{"compound": "amorphous As14Si6Se59S21", "method": "r2SCAN with HSE06's shift", "remark": "a learned potential made the glass; this method failed a lab check: Tauc gap, between like materials", "calculated Tauc band gap [eV]": 1.74}
{"compound": "amorphous Nb₀.₆₄Te₀.₃₆O₂.₃₂", "method": "r2SCAN with HSE06's shift", "remark": "a learned potential made the glass", "calculated Tauc band gap [eV]": 3.73, "refractive index at a wavelength of 633 nm": 2.166}
{"compound": "amorphous Si₀.₆₄Y₀.₃₆O₁.₈₂", "method": "r2SCAN+rVV10", "remark": "a learned potential made the glass", "volumetric mass density [g cm⁻³]": 3.434, "Young's modulus E [GPa]": 85.3, "average cation coordination": 4.91, "average distance between bonded atoms [Å]": 1.958, "energy of formation ΔE_f [eV/atom]": -3.28}
{"compound": "amorphous La₀.₉₅Si₀.₀₅Ox", "method": "r2SCAN with HSE06's shift", "remark": "a learned potential made the glass", "calculated Tauc band gap [eV]": 5.00, "refractive index at a wavelength of 633 nm": 2.066}
{"compound": "amorphous aluminum scandium zirconium oxynitride (Al₀.₇₄Sc₀.₁₉Zr₀.₀₇O₀.₈N₀.₄₉)", "method": "r²SCAN", "remark": "a learned potential made the glass", "static relative permittivity": 12.9}
{"compound": "amorphous Si10Se76S14", "method": "r2SCAN+rVV10", "remark": "a learned potential made the glass", "volumetric mass density [g cm⁻³]": 3.660, "Young's modulus E [GPa]": 11.2, "mean coordination number": 2.20, "average distance between bonded atoms [Å]": 2.295, "energy of formation ΔE_f [eV/atom]": -0.0821}
{"compound": "amorphous S₀.₅₄Ge₀.₄Te₀.₀₆", "method": "r2SCAN with HSE06's shift", "remark": "a learned potential made the glass; this method failed a lab check: Tauc gap, between like materials", "calculated Tauc band gap [eV]": 1.49}
{"compound": "amorphous silicon-tellurium (25 at.% Si and 75 at.% Te)", "method": "r2SCAN with HSE06's shift", "remark": "a learned potential made the glass; this method failed a lab check: Tauc gap, between like materials", "calculated Tauc band gap [eV]": 0.962}
{"compound": "amorphous SiNH (atomic ratio Si:N:H = 30:41:29, mass density 2.183 g cm⁻³)", "method": "r2SCAN+rVV10", "remark": "a learned potential made the glass", "Young's modulus E [GPa]": 103, "average distance between bonded atoms [Å]": 1.749, "energy of formation ΔE_f [eV/atom]": -0.766, "pressure [GPa]": -1.4}
{"compound": "amorphous Co₀.₅₁Fe₀.₂₈B₀.₂₁", "method": "r²SCAN", "remark": "a learned potential made the glass", "volumetric mass density [g cm⁻³]": 7.956, "mean coordination number": 12.2, "average distance between bonded atoms [Å]": 2.431, "energy of formation ΔE_f [eV/atom]": 0.00558}
{"compound": "amorphous Sn₀.₇₈Hf₀.₁₄Zn₀.₀₈Ox", "method": "r²SCAN", "remark": "a learned potential made the glass", "static relative permittivity": 15.0}
{"compound": "amorphous Hf53Zr47 oxynitride with 39% N", "method": "r2SCAN with HSE06's shift", "remark": "a learned potential made the glass", "calculated Tauc band gap [eV]": 3.28, "refractive index at a wavelength of 633 nm": 2.453}
{"compound": "amorphous Ta₀.₈₈Al₀.₀₇Nb₀.₀₅Ox", "method": "r2SCAN with HSE06's shift", "remark": "a learned potential made the glass", "calculated Tauc band gap [eV]": 4.69, "refractive index at a wavelength of 633 nm": 2.036}
{"compound": "amorphous Te₀.₅₂Ge₀.₂₈Sb₀.₁₂Si₀.₀₈", "method": "r2SCAN with HSE06's shift", "remark": "a learned potential made the glass; this method failed a lab check: Tauc gap, between like materials", "calculated Tauc band gap [eV]": 0.589}
{"compound": "amorphous Se₀.₅₃Si₀.₃₇Ge₀.₁", "method": "r2SCAN with HSE06's shift", "remark": "a learned potential made the glass", "refractive index at a wavelength of 1550 nm": 2.531}
{"compound": "amorphous silicon aluminum oxynitride (Si₀.₈Al₀.₂O₀.₇₉₇N₀.₇₃₅)", "method": "r²SCAN", "remark": "a learned potential made the glass", "static relative permittivity": 6.92}
{"compound": "amorphous Hf₀.₄₉Si₀.₃Nb₀.₁₆Ta₀.₀₅O₂.₁", "method": "r²SCAN", "remark": "a learned potential made the glass", "static relative permittivity": 14.2}
{"compound": "amorphous silicon-carbon-oxygen (60 at.% Si, 30 at.% C and 10 at.% O, mass density 2.331 g cm⁻³)", "method": "r2SCAN+rVV10", "remark": "a learned potential made the glass", "Young's modulus E [GPa]": 141, "average distance between bonded atoms [Å]": 2.005, "energy of formation ΔE_f [eV/atom]": -0.151, "pressure [GPa]": -4.8}
{"compound": "amorphous Hf57Si35Sr8 oxide", "method": "r2SCAN with HSE06's shift", "remark": "a learned potential made the glass", "calculated Tauc band gap [eV]": 5.70, "refractive index at a wavelength of 633 nm": 1.866}
{"compound": "amorphous Si51Na28B21 oxide", "method": "r2SCAN+rVV10", "remark": "a learned potential made the glass", "volumetric mass density [g cm⁻³]": 2.263, "Young's modulus E [GPa]": 47.6, "average cation coordination": 4.22, "average distance between bonded atoms [Å]": 1.871, "energy of formation ΔE_f [eV/atom]": -2.74}
{"compound": "amorphous Zr₀.₅₃Al₀.₄₇O₁.₇₇", "method": "r2SCAN+rVV10", "remark": "a learned potential made the glass", "volumetric mass density [g cm⁻³]": 4.610, "Young's modulus E [GPa]": 151, "average cation coordination": 5.70, "average distance between bonded atoms [Å]": 2.014, "energy of formation ΔE_f [eV/atom]": -3.47}
{"compound": "amorphous germanium-arsenic-tellurium (10 at.% Ge, 40 at.% As and 50 at.% Te)", "method": "r2SCAN+rVV10", "remark": "a learned potential made the glass", "volumetric mass density [g cm⁻³]": 5.268, "Young's modulus E [GPa]": 20.4, "mean coordination number": 2.63, "average distance between bonded atoms [Å]": 2.613, "energy of formation ΔE_f [eV/atom]": 0.0948}
{"compound": "amorphous indium tin oxide (Sn/(In+Sn) = 0.31)", "method": "r2SCAN with HSE06's shift", "remark": "a learned potential made the glass", "refractive index at a wavelength of 633 nm": 2.112}
{"compound": "amorphous Sn35Zn34Al31 oxide", "method": "r²SCAN", "remark": "a learned potential made the glass", "static relative permittivity": 13.3}